{"formula": "As2Ti", "sg": "C2/m, #12", "xc": "r²SCAN", "Ti 3d partial density of states at the Fermi level per eV per Ti atom": 0.60, "As 4s partial density of states at the Fermi level per eV per As atom": 0.011, "As 4p partial density of states at the Fermi level per eV per As atom": 0.18}
{"formula": "Br6Rb2U", "sg": "P2_1/c, #14", "xc": "r2SCAN+U", "energy above hull (E_hull) [meV/atom]": 0.0, "theoretical density [g/cm^3]": 4.22}
{"formula": "Mg3Ni4Ti", "sg": "P4/mmm, #123", "xc": "r²SCAN", "rigidity modulus [GPa]": 49.7, "Young's modulus (Y) [GPa]": 129, "Poisson ratio (ν)": 0.30, "theoretical density [g/cm^3]": 5.36, "bulk modulus B [GPa]": 106, "Ranganathan–Ostoja-Starzewski anisotropy index": 1.1}
{"formula": "Li3Ni4O8Sb", "sg": "C2/m, #12", "xc": "r2SCAN+U shifted to the HSE06 gap", "principal refractive index at 589 nm (25° from a)": 2.00, "nb(589 nm)": 2.02, "589 nm refractive index for polarization 60° off the c-axis": 2.05}
{"formula": "C2ScSn2Ti3", "sg": "P3m1, #156", "xc": "r²SCAN", "Im ε_inter at ħω = 3 eV": 14, "Im ε_inter at ħω = 5 eV": 12}
{"formula": "ZrMnNi6", "sg": "P4/mmm", "xc": "r²SCAN", "unscreened Drude ħω_p [eV]": 3.52, "minimum unscreened plasma energy over polarizations [eV]": 2.33, "first (lowest) plasmon energy [eV]": 14.75, "solar absorptance of an opaque sample [%]": 39, "light transmittance τv of a 10 nm layer [%]": 14, "width of the hyperbolic region [eV]": 0.00}
{"formula": "KMnP4O12", "sg": "C2/m", "xc": "r2SCAN+U", "remark": "elastically unstable", "elastic modulus c44 [GPa]": 8.0, "elastic modulus c55 [GPa]": 34.8, "elastic modulus c66 [GPa]": 5.5, "elastic modulus c15 [GPa]": 20.0, "elastic modulus c25 [GPa]": 6.4, "elastic modulus c35 [GPa]": 1.5}
{"formula": "IrTi4W", "sg": "P-3m1, #164", "xc": "r²SCAN", "width of the hyperbolic region [eV]": 0.00, "mean interband ε″ (800–2500 nm)": 46}
{"formula": "Cl6NaNiRb2", "sg": "P-3m1, #164", "xc": "HSE", "computed energy gap [eV]": 0.00}
{"formula": "CaGa9Mn2", "sg": "P6/mmm, #191", "xc": "r²SCAN", "computed energy gap [eV]": 0.00}
{"formula": "As2CdMg2", "sg": "P3m1, #156", "xc": "r²SCAN", "electron DOS effective mass [m_0]": 0.73, "300 K effective density of conduction-band states NC [cm^-3]": 1.5e+19, "splitting between the lowest and second-lowest conduction bands [eV]": 0.92, "effective mass of a hole (m*h) [m_0]": 0.42, "mdh* [m_0]": 1.0, "NV (300 K) [cm^-3]": 2.7e+19}
{"formula": "Al2BiCa6", "sg": "Immm, #71", "xc": "r²SCAN", "3p-projected electron count per Al site in the occupied bands": 3.3, "band center ε_3p − EF of occupied Al states [eV]": -1.35, "6s-projected electron count per Bi site in the occupied bands": 1.9, "band center ε_6s − EF of occupied Bi states [eV]": -10.90, "6p-projected electron count per Bi site in the occupied bands": 4.7, "band center ε_6p − EF of occupied Bi states [eV]": -2.37}
{"formula": "ISe8Ta2", "sg": "I422, #97", "xc": "r2SCAN+rVV10", "5d-projected electron count per Ta site in the occupied bands": 3.9, "4p-projected electron count per Se site in the occupied bands": 4.1, "band center ε_4p − EF of occupied Se states [eV]": -3.72, "5p-projected electron count per I site in the occupied bands": 5.3, "band center ε_5p − EF of occupied I states [eV]": -1.81}
{"formula": "Ag2MnSe4Sn", "sg": "Pmn2_1, #31", "xc": "r2SCAN+rVV10", "E_form [eV/atom]": -0.42}
{"formula": "ZnInF5", "sg": "C2/c", "xc": "r²SCAN", "electron DOS effective mass [m_0]": 0.47, "300 K effective density of conduction-band states NC [cm^-3]": 8e+18, "splitting between the lowest and second-lowest conduction bands [eV]": 3.18, "effective mass of a hole (m*h) [m_0]": 2.8, "mdh* [m_0]": 4.8, "NV (300 K) [cm^-3]": 2.7e+20}
{"formula": "AcBr6CaK", "sg": "P-31c, #163", "xc": "r2SCAN+rVV10", "E_form [eV/atom]": -2.21}